Compound & Space group & Method & Magnetic moment [Bohr magnetons per atom] \\
\hline
NiAlO3H & No. 36 & r2SCAN+U & 0.0 \\
PdRh2Si & No. 62 & DFT (PBE) & 0.0 \\
Li9BN4 & No. 10 & r2SCAN meta-GGA & 0.0 \\
GdPtCu2Zn2 & Amm2 & r2SCAN+rVV10 & 1.3 \\